1. amorphous SiO2 surface carrying 4.1 × 10¹⁴ OH/cm², band of the C-C stretch of CH bonded to two C and Hf (the higher in wavenumber of 2 such; 2 modes per cell) at the reacting site after the step O-H* + O-Hf(C5H5)(NMe2)2* → (O)2Hf(C5H5)(NMe2)* + HNMe2 (earlier: HfCp(NMe2)3 binds at O-H and loses NMe2 as HNMe2), 1.5 nm² supercell: rev-vdW-DF2 (remark: not checked against measurements; one small patch, and a learned potential made the glass; the product may have lower forms) surface-normal component of the infrared intensity per cell 0.0 km/mol
2. bare AlN(10-10), band of the umbrella of CH3 bonded to N (mixed with the antisymmetric deformation of CH3 bonded to N; antisymmetric deformation of CH3 bonded to Si; the higher in wavenumber of 2 such; one mode per cell) at the reacting site after the step SiMe3(NMe2) → SiMe3* + NMe2*, 0.9 nm² supercell: r2SCAN+rVV10 (remark: not checked against measurements; the product may have lower forms) surface-normal component of the infrared intensity per cell 0.1 km/mol